r2SCAN gives SrCuScTeS2 (Cmcm) a nearest-neighbour bond length d(Cu–S) of 2.29 Å, a nearest-neighbour bond length d(Cu–Te) of 2.57 Å, a nearest-neighbour bond length d(Sc–S) of 2.64 Å and a nearest-neighbour bond length d(Sr–S) of 3.03 Å.
r2SCAN+rVV10 predicts that GaTeS3 (P21/c) has a nearest-neighbour bond length d(Ga–S) of 2.23 Å and a nearest-neighbour bond length d(Te–S) of 2.38 Å.
r2SCAN gives BaPbCu2F8 (I422) a nearest-neighbour bond length d(Cu–F) of 1.89 Å, a nearest-neighbour bond length d(Pb–F) of 2.55 Å and a nearest-neighbour bond length d(Ba–F) of 2.65 Å.
r2SCAN+rVV10 predicts that CH₃NH₃SnI₃ (Pm) has a nearest-neighbour bond length d(N–H) of 1.02 Å, a nearest-neighbour bond length d(H–C) of 1.09 Å, a nearest-neighbour bond length d(H–I) of 2.71 Å and a nearest-neighbour bond length d(Sn–I) of 2.96 Å.
r2SCAN predicts that LaCo₄Si (Cmmm) has a d_NN(Co–Co) of 2.43 Å, a nearest-neighbour bond length d(Co–Si) of 2.53 Å and a nearest-neighbour bond length d(La–Co) of 2.76 Å.
r2SCAN+rVV10 predicts that FrTl₂NbS₄ (I4̄2m) has a nearest-neighbour bond length d(Nb–S) of 2.29 Å, a nearest-neighbour bond length d(Tl–S) of 3.11 Å and a nearest-neighbour bond length d(Fr–S) of 3.53 Å.
r2SCAN+rVV10 gives Ba₆SeS₃Br₂ (C2/m) a nearest-neighbour bond length d(Ba–S) of 3.12 Å, a nearest-neighbour bond length d(Ba–Se) of 3.26 Å and a nearest-neighbour bond length d(Ba–Br) of 3.35 Å.
r2SCAN predicts that Hf2TiNi2Pd2As4 (Pm) has a nearest-neighbour bond length d(Ni–As) of 2.34 Å, a nearest-neighbour bond length d(Pd–As) of 2.49 Å, a nearest-neighbour bond length d(Ti–As) of 2.54 Å and a nearest-neighbour bond length d(Hf–As) of 2.71 Å.
r2SCAN+rVV10 gives CrSnS₃ (R3̄) a nearest-neighbour bond length d(Cr–S) of 2.40 Å and a nearest-neighbour bond length d(Sn–S) of 2.46 Å.
r2SCAN+rVV10 gives Y₄BiAs₂Se (P2/m) a nearest-neighbour bond length d(Y–As) of 2.87 Å, a nearest-neighbour bond length d(Y–Se) of 3.01 Å and a nearest-neighbour bond length d(Y–Bi) of 3.05 Å.
r2SCAN gives Ce₂Ni₁₂As₇ (P6̄) a nearest-neighbour bond length d(Ni–As) of 2.24 Å and a nearest-neighbour bond length d(Ce–As) of 3.02 Å.
r2SCAN predicts that LaNdN2 (R-3m) has a nearest-neighbour bond length d(Nd–N) of 2.60 Å and a nearest-neighbour bond length d(La–N) of 2.63 Å.
r2SCAN+rVV10 predicts that Rb2Li2PaSe4 (C2/m) has a nearest-neighbour bond length d(Li–Se) of 2.54 Å, a nearest-neighbour bond length d(Pa–Se) of 2.86 Å and a nearest-neighbour bond length d(Rb–Se) of 3.49 Å.
r2SCAN+U gives V₆O₇F₅ (P1) a nearest-neighbour bond length d(V–O) of 1.77 Å and a nearest-neighbour bond length d(V–F) of 1.97 Å.
r2SCAN+rVV10 gives Mg3SnCl8 (R-3m) a nearest-neighbour bond length d(Mg–Cl) of 2.51 Å and a nearest-neighbour bond length d(Sn–Cl) of 2.78 Å.
r2SCAN+rVV10 gives C₁₀H₉AuBrNS (P1̄) a nearest-neighbour bond length d(H–C) of 1.08 Å, a d_NN(C–C) of 1.33 Å, a nearest-neighbour bond length d(N–C) of 1.34 Å, a nearest-neighbour bond length d(C–S) of 1.71 Å, a nearest-neighbour bond length d(Au–C) of 1.97 Å and a nearest-neighbour bond length d(Au–Br) of 2.42 Å.